First-principles data

a-HfO2 (6.7 OH/nm²), reaction MoO2Cl2 → MoO2Cl* + Cl* at a full inhibitor layer of acetylacetone (enol) (bound by Hacac + OH* → C5H7O2* + H2O; 3.3 per nm²), less one molecule per cell,, A = 1.19 nm² per cell; ωB97M-V//r²SCAN+rVV10 (remark: not checked against measurements; one patch of a glass that a learned potential made; the inhibitors move aside, over an unknown barrier; the top may be a constrained point on the way into the layer; the top of the way in, as none of the reaction's own was located); apparent activation energy relative to the separated reactants -0.25 eV; E_TS(inhibited) − E_TS(uninhibited), each at its best site 1.35 eV
pristine TiN(100), reaction C2H5S2* → C2H4S + S* + H* at a full inhibitor layer of 1,2-ethanedithiol (bound by ethanedithiol → C2H5S2* + ½ H2; 3.4 per nm²), A = 1.78 nm² per cell; r²SCAN+rVV10; final-state (FS) bond length of the new H–N bond 1.06 Å
clean (0001) surface of ruthenium, reaction C11H19O2* + H2 → Hthd + H* at a full inhibitor layer of 2,2,6,6-tetramethyl-3,5-heptanedione (enol) (bound by Hthd → C11H19O2* + ½ H2; 1.9 per nm²), 1.57 nm² surface unit cell, gas-phase pressure of 10 Pa; transition-state theory on optB88-vdW//r²SCAN+rVV10 (remark: r2SCAN+rVV10 missed its lab check on layers' densities and losses; a barrierless path may exist; the loss may only thin the layer); log10(r_net / s⁻¹) per site at 150 °C, competing reactions neglected -1.2; log10(r_net / s⁻¹) per site at 250 °C, competing reactions neglected -0.6; log10(r_net / s⁻¹) per site at 350 °C, competing reactions neglected -0.2; log10(r_net / s⁻¹) per site at 450 °C, competing reactions neglected 0.0
a-SiO2 (4.1 OH/nm²), reaction O-H* + Mo(MeCp)(CO)2(NO) → O-Mo(CO)2(NO)* + MeCpH (Mo(MeCp)(CO)2(NO) = dicarbonyl(methylcyclopentadienyl)(nitrosyl)molybdenum) at a full inhibitor layer of (dimethylamino)trimethylsilane (bound by SiMe3(NMe2) + H* → SiC3H9* + C2H7N; 2.8 per nm²), less one molecule per cell,, 1.45 nm² surface unit cell, gas-phase pressure of 10 Pa; transition-state theory on optB88-vdW//r²SCAN+rVV10 (remark: not checked against measurements; from a constrained structure, not a true saddle; one patch of a glass that a learned potential made; the slab has a lower form; with estimated vibrations); Arrhenius parameter E_a for the rate constant from the adsorbed state at 250 °C 1.16 eV; common logarithm of the forward reaction rate coefficient (per second, from the adsorbed state) at 250 °C 1.6; log10 of the reaction probability at 250 °C -8.3
clean (110) surface of tungsten, reaction C2H5S* → C2H4 + SH* at a full inhibitor layer of diethyl disulfide (bound by Et2S2 → 2 C2H5S*; 2.7 per nm²), A = 1.48 nm² per cell; transition-state theory on r²SCAN+rVV10 (remark: this method missed its lab check on layers' densities and losses; with estimated vibrations); common logarithm of the preexponential factor (in s⁻¹) of the forward rate constant at 250 °C 13.1; log10 of the forward rate coefficient in s⁻¹ at 250 °C 0.4
clean amorphous Al2O3, HfCl4 adsorbed on a full inhibitor layer of aniline (bound by aniline → C6H6N* + H*; 2.7 per nm²), A = 1.11 nm² per cell; transition-state theory on r²SCAN+rVV10 (remark: not checked against measurements; one patch of a glass that a learned potential made; with estimated vibrations); molecular desorption activation energy from the local Arrhenius slope at 250 °C 1.18 eV; log10 of the frequency factor for molecular desorption in s⁻¹ at 250 °C 18.6; base-10 logarithm of the rate constant for desorption of the intact molecule in s⁻¹ at 150 °C 4.6; base-10 logarithm of the rate constant for desorption of the intact molecule in s⁻¹ at 250 °C 7.3; base-10 logarithm of the rate constant for desorption of the intact molecule in s⁻¹ at 350 °C 9.1
bare cubic-phase TaN(100) with a distortion, (benzene)(1,3-cyclohexadiene)ruthenium adsorbed, 1.54 nm² surface unit cell, gas-phase pressure of 10 Pa; transition-state theory on optB88-vdW//r²SCAN+rVV10 (remark: not checked against measurements; a structure isn't fully relaxed; crowded by its periodic images; its electronic state is in doubt; the adsorbed molecule has a nearly broken bond; the ideal slab's distortion is peculiar to this cell); log10 θ_eq of the intact molecule at 250 °C, neglecting reactions 0.0
β-Si3N4(0001) with 6.0 OH and 6.0 NH per nm², carrying the product of O-H* + Ru(PhEt)(Et-chd) → O-Ru(PhEt)(Et-chd·H)*, reaction Ru(PhEt)(Et-chd·H)* + H2 → Ru(Et-chd·H)(H2)* + PhEt (with further changes of bonds), 1.50 nm² surface unit cell, gas-phase pressure of 10 Pa; transition-state theory on optB88-vdW//r²SCAN+rVV10 (remark: not checked against measurements; a lower path may exist; from a constrained structure, not a true saddle; the ligand could probably leave far faster unaided; the slab has a lower form; with estimated vibrations); common logarithm of the forward reaction rate coefficient (per second, from the adsorbed state) at 250 °C 1.3